Calculated properties

compound; symmetry; case; theory; calculated band gap [eV]
InGa₃Se₄; Cm, No. 8; +0.75% axial strain in the [100] direction; HSE06@PBE; 1.28
Sn8SSe7; Cm; -; RPBE; 0.70
ScInGa₂O₆; R3, No. 146; ordering with R3 symmetry, 25% of pairs unlike; HSE; 4.52
KCuH3; Pm-3m; on the lattice of KCrH3; GGA-PBEsol; 0.00